| Formula | Case | Method | Remark | Result |
|---|---|---|---|---|
| methylated a-SiO2 (SiOCH model) with 2.8 Si-CH3 and 1.4 OH per nm² | reaction Ru(dmbd)(CO)3 → Ru(dmbd)(CO)2* + CO (Ru(dmbd)(CO)3 = tricarbonyl(2,3-dimethylbutadiene)ruthenium) at a full inhibitor layer of acetic acid (bound by AcOH + OH* → C2H3O2* + H2O; 0.7 per nm²), supercell area 1.45 nm², p_gas = 10 Pa | transition-state theory on optB88-vdW//r2SCAN+rVV10 | not checked against measurements; an unconfirmed saddle; one patch of a glass that a learned potential made; the slab may have a lower form; with estimated vibrations | Arrhenius activation energy at 250 °C, relative to the adsorbed state 1.60 eV; common logarithm of the forward reaction rate coefficient (per second, from the adsorbed state) at 250 °C -2.5; log10 of the reverse rate constant in s⁻¹ at 250 °C 11.0; log10 γ (γ = reaction probability per collision) at 250 °C -14.0 |
| non-crystalline Si3N4 with 4.3 surface NH2 and 4.3 surface NH per square nanometer | reaction N-H* + HBpin → N-B(pin)* + H2 (HBpin = pinacolborane), supercell area 1.16 nm², p_gas = 10 Pa | transition-state theory on r2SCAN+rVV10 | this method missed its lab check on sticking probabilities; its edge-sharing tetrahedra may be unusually reactive; one patch of a glass that a learned potential made; the slab has a lower form | Arrhenius activation energy at 250 °C, relative to the adsorbed state 0.86 eV; log10 of the prefactor of the reaction from the adsorbed state in s⁻¹ at 250 °C 12.4; common logarithm of the forward reaction rate coefficient (per second, from the adsorbed state) at 250 °C 4.1; log10 of the reverse rate constant in s⁻¹ at 250 °C -3.0; log10 γ (γ = reaction probability per collision) at 250 °C -6.2 |
| clean Ru(0001) | reaction benzotriazole → C6H5N3* (with its ring open), supercell area 1.01 nm², p_gas = 10 Pa | transition-state theory on rev-vdW-DF2//r2SCAN+rVV10 | this method missed its lab check on sticking probabilities | Arrhenius activation energy at 250 °C, relative to the adsorbed state 0.12 eV; common logarithm of the forward reaction rate coefficient (per second, from the adsorbed state) at 250 °C 12.2; log10 of the reverse rate constant in s⁻¹ at 250 °C -0.8; log10 γ (γ = reaction probability per collision) at 250 °C 0.0 |
| a-HfO2 (6.7 OH/nm²) | reaction C4H12NOSi* + H2O → C4H13NOSi + OH* at a full inhibitor layer of bis(dimethylamino)dimethylsilane (bound by SiMe2(NMe2)2 + H* → SiC4H12N* + C2H7N; 1.7 per nm²), supercell area 1.19 nm², p_gas = 10 Pa | transition-state theory on r2SCAN+rVV10 | this method missed its lab check on layers' densities and losses; one patch of a glass that a learned potential made | Arrhenius activation energy at 250 °C, relative to the adsorbed state 0.47 eV; log10 of the prefactor of the reaction from the adsorbed state in s⁻¹ at 250 °C 11.9; common logarithm of the forward reaction rate coefficient (per second, from the adsorbed state) at 250 °C 7.3; Arrhenius activation energy for desorption of the gaseous product at 250 °C 0.97 eV; log10 of the pre-exponential factor for product desorption in s⁻¹ at 250 °C 19.2; log10 k_des (k_des in s⁻¹) for the gaseous product at 250 °C 9.8 |
| a-Al2O3 (7.2 OH/nm²) | reaction O-H* + RuCpEt(CO)2 → O-RuEt(CO)2* + CpH (RuCpEt(CO)2 = dicarbonyl(cyclopentadienyl)(ethyl)ruthenium), supercell area 1.11 nm², p_gas = 10 Pa | transition-state theory on ωB97M-V//r2SCAN+rVV10 | r2SCAN+rVV10 missed its lab check on sticking probabilities; a higher saddle may lie on the way; includes a surface proton's move; one patch of a glass that a learned potential made; the slab has a lower form | Arrhenius activation energy at 250 °C, relative to the adsorbed state 1.51 eV; common logarithm of the forward reaction rate coefficient (per second, from the adsorbed state) at 250 °C -1.8 |
| Si0.5Ge0.5(100)-2×1 surface with one hydrogen atom bonded to each end of every dimer | reaction Ge-H* + AsH3 → Ge-AsH2* + H2, supercell area 1.22 nm², p_gas = 10 Pa | transition-state theory on r2SCAN+rVV10 | this method missed its lab check on sticking probabilities; one random arrangement of the alloy; with estimated vibrations | Arrhenius activation energy at 250 °C, relative to the adsorbed state 1.82 eV; log10 of the prefactor of the reaction from the adsorbed state in s⁻¹ at 250 °C 12.1; common logarithm of the forward reaction rate coefficient (per second, from the adsorbed state) at 250 °C -5.4; log10 of the reverse rate constant in s⁻¹ at 250 °C -6.2; log10 γ (γ = reaction probability per collision) at 250 °C -18.7 |
| pristine TiN(100) | reaction [CH3O]* + Ru(dmbd)(CO)3 → [CH3O]Ru(dmbd)(CO)2* + CO (Ru(dmbd)(CO)3 = tricarbonyl(2,3-dimethylbutadiene)ruthenium) at a full inhibitor layer of trimethoxy(propyl)silane (bound by Si(nPr)(OMe)3 → SiC5H13O2* + CH3O*; 1.7 per nm²), supercell area 1.78 nm², p_gas = 10 Pa | transition-state theory on r2SCAN+rVV10 | not checked against measurements; its electronic state is in doubt; with estimated vibrations | Arrhenius activation energy at 250 °C, relative to the adsorbed state 2.34 eV; log10 of the prefactor of the reaction from the adsorbed state in s⁻¹ at 250 °C 11.8; common logarithm of the forward reaction rate coefficient (per second, from the adsorbed state) at 250 °C -10.7 |
| clean W(110) | reaction Hf(NMe2)4 → Hf(NMe2)3* + NMe2* (Hf(NMe2)4 = tetrakis(dimethylamido)hafnium) at a full inhibitor layer of trichloro(propyl)silane (bound by Si(nPr)Cl3 → SiC3H7* + 3 Cl*; 1.3 per nm²), supercell area 1.48 nm², p_gas = 10 Pa | transition-state theory on r2SCAN+rVV10 | not checked against measurements; from a constrained structure, not a true saddle; the inhibitors move aside, over an unknown barrier; with estimated vibrations | Arrhenius activation energy at 250 °C, relative to the adsorbed state 0.53 eV; log10 of the prefactor of the reaction from the adsorbed state in s⁻¹ at 250 °C 12.8; common logarithm of the forward reaction rate coefficient (per second, from the adsorbed state) at 250 °C 7.7; log10 of the reverse rate constant in s⁻¹ at 250 °C 3.7; log₁₀ of the forward reaction rate per surface site (s⁻¹) at 250 °C, back reaction ignored 3.7 |
| clean Cu(111) | reaction Ru(tmm)(CO)3 → Ru(tmm)(CO)2* + CO* (Ru(tmm)(CO)3 = tricarbonyl(trimethylenemethane)ruthenium) at a full inhibitor layer of 1-octanethiol (bound by OctSH → C8H17S* + ½ H2; 6.1 per nm²), supercell area 1.48 nm², p_gas = 10 Pa | transition-state theory on r2SCAN+rVV10 | not checked against measurements; a surface atom is drawn up, over an unknown barrier; an inhibitor lifts off the surface, over an unknown barrier; from a constrained structure, not a true saddle; includes a rearrangement of the surface; the inhibitors move aside, over an unknown barrier; with estimated vibrations | Arrhenius activation energy at 250 °C, relative to the adsorbed state 5.56 eV; log10 of the prefactor of the reaction from the adsorbed state in s⁻¹ at 250 °C 13.0; common logarithm of the forward reaction rate coefficient (per second, from the adsorbed state) at 250 °C -40.6; log10 γ (γ = reaction probability per collision) at 250 °C -56.2 |